Compound, Symmetry, Case, Theory, Remark, "300 K electron mobility averaged over x, y and z [cm²/(V s)]", Electron mobility along the stress direction at 300 K [cm²/(V s)], Average μe perpendicular to the stress direction at T = 300 K [cm²/(V s)], "300 K hole mobility μp, avg. over crystal directions [cm²/(V s)]", "Longitudinal hole mobility μh (along the stress, T = 300 K) [cm²/(V s)]", 300 K mobility of holes averaged over directions perpendicular to the stress [cm²/(V s)]
trigonal B₂NP, P3m1, +1.6% uniaxial strain along [1-100], PBEsol on HSE06 bands + SOC, doubtful, 383.0, 261.9, 443.5, 495.2, 340.9, 572.4